Calculated properties

## wurtzite AsIn (P6_3mc, #186), lead-on-indium substitution (PbIn), 1 out of 24
r2SCAN+rVV10 results
remark: doubtful
M_tot per cell: 0.250 Bohr magnetons
largest local magnetic moment (spin contribution): 0.029 Bohr magnetons

## orthorhombic O4VZn2 (Imma, #74), copper-on-zinc substitution (Cu_Zn) (6-fold site), 1 out of 8
r²SCAN results
remark: doubtful
M_tot per cell: 3 Bohr magnetons
largest local magnetic moment (spin contribution): 0.862 Bohr magnetons

## cubic F6MnTi (Fm-3m, #225), oxygen-on-fluorine substitution (OF), 1 out of 24
GGA-PBEsol results
M_tot per cell: 19 Bohr magnetons
largest local magnetic moment (spin contribution): 4.262 Bohr magnetons

## LuAlB2O6 (R-3), Cl substituting for O, 1 in 24
r2SCAN+D3(BJ) results
M_tot per cell: 1 Bohr magnetons
largest local magnetic moment (spin contribution): 0.182 Bohr magnetons